When orthorhombic BiCa2Pd2 (Immm) is calculated with r2SCAN+rVV10, the magnetization M is 0.00 μB/atom.

When a neutral O monovacancy in tetragonal Fe2MgO4 (P4_122) (O-rich growth conditions) is calculated with r2SCAN+U, the ΔEf is 4.30 eV.

When SmIrIn2 (Cmcm) (species: H2S) is calculated with r2SCAN, the energy release (−ΔE) on reactive uptake of H2S is 3.88 eV per molecule and the relative mass taken up as H2S in the first step is 1.5 %.

When hexagonal Co3Ga (P6_3/mmc) is calculated with r2SCAN, the mass per unit volume is 8.96 g/cc, the decomposition energy ΔEd (compound minus competing phases) is 82 meV per atom, the atomization energy per atom is 4.27 eV/atom and the Fermi-level density of states is 1.17 per eV per atom.